Computed values

compound; space group; functional; result
AuI₂; C2/c, no. 15; HSE06; calculated direct gap Eg^dir 1.01 eV
hexagonal BiF₄Na; -; r2SCAN; calculated direct gap Eg^dir 5.71 eV
ordered Hf₀.₅Zr₀.₅O₂; P4̄m2, no. 115; HSE06; "calculated direct gap Eg^dir 6.06 eV; theoretical density 8.32 g/cm^3; energy relative to competing phases 42 meV/atom"
C₂CaLiN; Cm, no. 8; HSE06; calculated direct gap Eg^dir 3.49 eV